Computed values

N,N'-diisopropyl-N'',N''-dimethylguanidine adsorbed on hydroxylated α-Al2O3(0001), with 15.3 bridging OH per nm² (molecular adsorption, coverage 0.73 nm⁻²) was studied in r²SCAN+rVV10, where its net Bader charge on the adsorbate equals 0.02 e and its vacuum level shift on adsorption equals 0.03 eV.
CH3CHOH adsorbed on Ru(0001) precovered with 1.3 PhEt per nm² (1.59 nm² cell, PhEt: ethylbenzene) was studied in rev-vdW-DF2, where its net Bader charge on the adsorbate equals -0.29 e, its work function change on adsorption equals -0.13 eV and its highest harmonic wavenumber of the adsorbate equals 3382 cm-1.
Within r²SCAN+rVV10, Mo(NtBu)2(NMe2)2 adsorbed on bare Co(0001) (molecular adsorption, coverage 0.68 nm⁻²) (remark: partly dissociated, with a bond stretched by over 18%) is found to have a net Bader charge on the adsorbate of -0.81 e, a work function change on adsorption of -1.55 eV and a magnitude of the adsorbate's Hirshfeld spin moment of 0.36 μB.
Within r²SCAN+rVV10, WCl5 on TiN(111) terminated by a complete O layer in the following N positions, with H on one third of the O (molecular adsorption, coverage 1.08 nm⁻²) (remark: an idealized termination) is found to have a net Bader charge on the adsorbate of -0.51 e, a work function change on adsorption of 1.80 eV and a magnitude of the adsorbate's Hirshfeld spin moment of 1.66 μB.
CO adsorbed on β-Si3N4(0001) carrying 6.0 F atoms and 6.0 NH groups per square nanometre (molecular adsorption, coverage 0.67 nm⁻²) was studied in r²SCAN+rVV10, where its net Bader charge on the adsorbate equals 0.02 e and its vacuum level shift on adsorption equals -0.05 eV.
MoH(CO) adsorbed on Mo(110) was studied in rev-vdW-DF2, where its net Bader charge on the adsorbate equals -1.06 e, its work function change on adsorption (one adsorbate per 1.12 nm²) equals -0.09 eV and its highest harmonic wavenumber of the adsorbate equals 1280 cm-1.
HCOOH adsorbed on non-crystalline SiO2 after drying, with strained, exposed Si atoms and 1.4 free OH per square nanometre (molecular adsorption, coverage 0.69 nm⁻²) was studied in r²SCAN+rVV10 (remark: one small patch, and a learned potential made the glass; the surface is metastable, as it has a lower form; at best metastable, as a reacted form is lower in r2SCAN+rVV10), where its net Bader charge on the adsorbate equals 0.04 e and its vacuum level shift on adsorption equals -1.11 eV.
ring-C6 adsorbed on Si-terminated CoSi2(111) (ring-C6: a ring of bare carbon atoms) was studied in rev-vdW-DF2, where its net Bader charge on the adsorbate equals -2.64 e, its work function change on adsorption (one adsorbate per 1.12 nm²) equals 0.06 eV and its highest harmonic wavenumber of the adsorbate equals 1291 cm-1.
PF adsorbed on Rh(211) was studied in rev-vdW-DF2, where its net Bader charge on the adsorbate equals 0.06 e, its work function change on adsorption (one adsorbate per 1.07 nm²) equals 0.16 eV and its highest harmonic wavenumber of the adsorbate equals 757 cm-1.
Within rev-vdW-DF2, SiN(C(CH3)(NCH3))(CH3) on a (111)-oriented Cu surface is found to have a net Bader charge on the adsorbate of 0.25 e, a work function change on adsorption (one adsorbate per 0.9 nm²) of -1.86 eV and a highest harmonic wavenumber of the adsorbate of 3078 cm-1.
Within rev-vdW-DF2, the PH2 adsorbate on Ir(111) is found to have a net Bader charge on the adsorbate of 0.25 e, a work function change on adsorption (one adsorbate per 1.03 nm²) of -0.53 eV and a highest harmonic wavenumber of the adsorbate of 2317 cm-1.
Within r²SCAN+rVV10, dicobalt hexacarbonyl tert-butylacetylene adsorbed on hydroxylated monoclinic HfO2(-111), with 2.3 terminal OH and 2.3 bridging OH per nm² (coverage 0.76 per nm², intact) is found to have a net Bader charge on the adsorbate of -0.01 e and a vacuum level shift on adsorption of -0.67 eV.
Within rev-vdW-DF2, NH2 adsorbed on Si-terminated ZrSi2(021) (axes c < a < b) is found to have a net Bader charge on the adsorbate of -0.72 e, a work function change on adsorption (one adsorbate per 0.92 nm²) of -0.54 eV and a highest harmonic wavenumber of the adsorbate of 3429 cm-1.
CH3C adsorbed on Al/Ni-terminated NiAl(110) was studied in rev-vdW-DF2, where its net Bader charge on the adsorbate equals -1.30 e, its work function change on adsorption (one adsorbate per 0.94 nm²) equals -0.25 eV and its highest harmonic wavenumber of the adsorbate equals 2958 cm-1.
cyclo[C(CH3)(SiH)CHCHCHCH] in the adsorbed state on the (210) facet of HfSi terminated by silicon (Miller indices for b < c < a) was studied in rev-vdW-DF2, where its net Bader charge on the adsorbate equals -0.49 e, its work function change on adsorption (one adsorbate per 1.07 nm²) equals -0.42 eV and its highest harmonic wavenumber of the adsorbate equals 3120 cm-1.
Within r²SCAN+rVV10, SiMe4 adsorbed on Si(110), with one H on each top Si atom (molecular adsorption, coverage 0.80 nm⁻²) is found to have a net Bader charge on the adsorbate of -0.01 e and a vacuum level shift on adsorption of -0.03 eV.
ring-C6 adsorbed on Al/Rh-terminated RhAl(110) (ring-C6: a ring of bare carbon atoms) was studied in rev-vdW-DF2, where its net Bader charge on the adsorbate equals -2.59 e, its work function change on adsorption (one adsorbate per 1.01 nm²) equals 0.21 eV and its highest harmonic wavenumber of the adsorbate equals 1238 cm-1.
CH3O* on Si-terminated IrSi(011) (setting with b < a < c) was studied in rev-vdW-DF2, where its net Bader charge on the adsorbate equals -0.79 e, its work function change on adsorption (one adsorbate per 1.57 nm²) equals -0.10 eV and its highest harmonic wavenumber of the adsorbate equals 3019 cm-1.
Within r²SCAN+rVV10, atomic Br adsorbed on hydroxylated monoclinic ZrO2(-111), with 4.5 bridging OH per nm² (adsorbate surface density 0.75 × 10¹⁸ m⁻²) is found to have a net Bader charge on the adsorbate of -0.37 e, a vacuum level shift on adsorption of 0.28 eV and a magnitude of the adsorbate's Hirshfeld spin moment of 0.47 μB.